Simulation summary

We ran r2SCAN+rVV10 on C15H14CoN2O4 (P-1) and found that its conduction-band effective mass is 3.20 m₀.

We ran r2SCAN+U on Li2CaNiF6 (R3) and found that its Bader volume averaged over Li sites is 3.0 Å^3, its Bader volume averaged over Ca sites is 11.6 Å^3, its Bader volume averaged over Ni sites is 9.0 Å^3 and its Bader volume averaged over F sites is 14.1 Å^3.

We ran r²SCAN on TiLaO2N (P2_1) and found that its nearest-neighbour bond length d(Ti–N) is 1.85 Å, its nearest-neighbour bond length d(Ti–O) is 1.97 Å and its nearest-neighbour bond length d(La–O) is 2.39 Å.

We ran r²SCAN on BaCaRh2In4 (Amm2) and found that its PDOS(EF) of barium 5d orbitals per eV per atom of Ba is 0.34, its PDOS(EF) of calcium 3d orbitals per eV per atom of Ca is 0.25, its PDOS(EF) of rhodium 4d orbitals per eV per atom of Rh is 0.45, its PDOS(EF) of indium 5s orbitals per eV per atom of In is 0.051 and its PDOS(EF) of indium 5p orbitals per eV per atom of In is 0.42.

We ran r²SCAN on TcSr2NaH6 (Fm-3m) and found that its V/N is 12.0 Å^3/atom.

We ran r2SCAN+U on KNiH9C2O10 (P-1) and found that its G is 19.0 GPa, its Young modulus is 49.1 GPa, its Poisson coefficient is 0.29, its mass per unit volume is 2.35 g/cm³, its bulk modulus of elasticity is 33.1 GPa and its A^U is 1.7.

We ran r²SCAN on GaBa2Ge (P2_1/m) and found that its barium 5p occupation number per atom is 6.0, its band center ε_5p − EF of occupied Ba states is -14.01 eV, its gallium 4s occupation number per atom is 1.5, its band center ε_4s − EF of occupied Ga states is -5.65 eV, its gallium 4p occupation number per atom is 2.7 and its band center ε_4p − EF of occupied Ga states is -1.72 eV.

We ran r2SCAN+U on PuPbAgO5 (C2/c) and found that its maximum sphere-projected spin moment is 1.15 μB and its energy of the lowest competing magnetic order relative to the lowest altermagnetic order is -1.0 meV per magnetic atom.

We ran r2SCAN + spin-orbit coupling on CdPbF4 (P4/mmm) and found that its energy separation of the spin-split valence bands is 0.00 meV, its spin-splitting coefficient αVB is 0.00 eV Å, its magnitude of the conduction-band spin splitting is 0.00 meV and its spin-splitting strength α in the conduction band is 0.00 eV Å.

When CoCsAsCl6 (C2) is calculated with r2SCAN+U+rVV10, the VB effective density of states at 300 K is 2.4e+20 cm^-3, the energy separation to the next valence band of the same spin is 0.56 eV and the magnitude of the VBM offset between spin channels is 0.16 eV.

When RhCaO3 (P6_322) is calculated with HSE, the calculated energy gap is 0.00 eV.

We ran r2SCAN+U+rVV10 on VNaCs2Cl6 (Fm-3m) and found that its maximum chlorine nuclear quadrupole resonance (NQR) frequency is 9.63 MHz.

When Bi2O3 (Fdd2) is calculated with r²SCAN, the Bader volume averaged over Bi sites is 20.8 Å^3 and the Bader volume averaged over O sites is 15.6 Å^3.

We ran r2SCAN+rVV10 on C16H26Cl4N2O8Pt (P-1) and found that its electron effective mass at 25° from the a axis is 2.7 m₀ and its electron effective mass along an axis tilted 4 degrees from [11−1] is 5.0 m₀.

We ran r2SCAN+rVV10 on BiYbBr6 (R3) and found that its conduction-band effective mass is 23.00 m₀.

We ran r2SCAN+U on Zn2NiIrO6 (P21/c) and found that its nearest-neighbour bond length d(Ir–O) is 1.91 Å, its nearest-neighbour bond length d(Ni–O) is 1.99 Å and its nearest-neighbour bond length d(Zn–O) is 1.99 Å.

When Ag2CdSnS4 (Pc) is calculated with r2SCAN+rVV10, the C44 is 11.0 GPa, the C55 is 11.6 GPa, the C66 is 10.5 GPa, the C15 is -0.6 GPa, the C25 is -0.3 GPa and the C35 is -0.5 GPa.

When GaInZnMg2 (P2_1/m) is calculated with r²SCAN, the volume-normalised absorption cross-section of a small spherical particle in water over 400–700 nm is 8.3 μm²/μm³ and the volume-normalised absorption cross-section of a small spherical particle in water over 700–1350 nm is 2.6 μm²/μm³.

We ran r²SCAN on Rh9La2Sr (R-3m) and found that its interband ε2 at 0.5 eV is 87, its interband ε2 at 0.75 eV is 59, its interband ε2 at 1 eV is 48, its interband ε2 at 1.25 eV is 43, its interband ε2 at 1.5 eV is 43 and its interband ε2 at 2 eV is 27.

When Sc5As3 (P6_3/mcm) is calculated with r²SCAN, the V/N is 19.4 Å^3/atom.

When Pd2Mg5Sc (Immm) is calculated with r²SCAN, the V/N is 19.6 Å^3/atom.

We ran r²SCAN on Pd4Sr2Sb3P (P-4m2) and found that its phosphorus 3p occupation number per atom is 3.8 and its band center ε_3p − EF of occupied P states is -3.34 eV.

When Al2KRbBr8 (R-3) is calculated with r2SCAN+rVV10, the conduction-band effective mass is 0.38 m₀.

When AlAu2LaSi (P4/nmm) is calculated with r²SCAN, the real relative permittivity (n² − k²) at 633 nm is 2.6 and the Im(ε) at 633 nm is 15.

We ran r²SCAN on Sc5Si2S2 (Cmce) and found that its magnetic polarization J is 0.13 T and its degree of spin polarisation at the Fermi energy is -12 %.

We ran r²SCAN on SnY2N (R-3m) and found that its worst-axis ρ0λ is 69.6 ×10⁻¹⁶ Ω m².

When V2CrO6 (P4_2/mnm) is calculated with r2SCAN+U, the volume-normalised absorption cross-section of a small spherical particle in water over 400–700 nm is 9.9 μm²/μm³ and the volume-normalised absorption cross-section of a small spherical particle in water over 700–1350 nm is 9.2 μm²/μm³.

When Ac2AsH2I (P-3m1) is calculated with r²SCAN, the V/N is 24.8 Å^3/atom.

When MoWTe4 (P-6m2) is calculated with r2SCAN+rVV10, the nearest-neighbour bond length d(Mo–Te) is 2.72 Å and the nearest-neighbour bond length d(W–Te) is 2.72 Å.

When CH7N9 (P2_1/c) is calculated with r2SCAN+rVV10 shifted to the HSE06 gap, the index of refraction at 589 nm for light polarized 22° from the c-axis is 1.45, the refractive index nb at 589 nm is 1.73 and the real part of the refractive index at 589 nm with the electric field 51° off the a axis is 1.74.

When Mg6Pd2Zn (P-3m1) is calculated with r²SCAN, the free-carrier plasma energy without interband screening is 6.38 eV, the lowest of the three principal unscreened plasma energies is 5.33 eV, the lowest plasmon excitation energy is 12.18 eV, the −ε1/ε2 at 633 nm is 0.87, the solar absorptance of an opaque sample is 24 % and the visible light transmission (VLT) through a 10 nm film is 24 %.

We ran r²SCAN on CuHf6Te2 (P-62m) and found that its calculated energy gap is 0.00 eV.